TiSiO4 (space group P-3m1), under an applied pressure of 4 GPa
functional: DFT-r2SCAN
atomic volume: 19.5 Å³ per atom

intermetallic TaAl (space group P-6m2)
functional: PET-OMat-S (machine-learned potential)
enthalpy of formation: -0.17 eV per atom
experiment: TaAl (phase not stated): formation enthalpy -19.2 kcal/mol (298 K)

WSSe, two-dimensional crystal, biaxial strain ε∥ = -1%
functional: Stillinger-Weber (force field)
lowest ω_opt(Γ) (< 0 if imaginary): 201.7 cm⁻¹

magnesium zinc oxide Mg2ZnO3 (space group P-3m1), biaxial ε∥ = -0.5%, (11-20) plane
functional: DFT-PBEsol
lowest ω_opt(Γ) (< 0 if imaginary): 144.2 cm⁻¹
ε∞ (isotropic average): 3.706